DFT results

Formula, System, Method, Remark, Acidity constant pK_a at 25 °C
the aqueous equilibrium [Sc(C2H5O7P2)(H2O)4] ⇌ [Sc(C2H5O7P2)(OH)(H2O)3]⁻ + H⁺, "ligand, in any protonation state: 1-hydroxyethane-1,1-diphosphonate", r2SCAN-D4/SMD//B3LYP-D4 with 12 explicit outer waters, the same calculation in ωB97M-V/SMD missed its lab check; the method's mean absolute error on like measurements is 2.6 log units, 1.4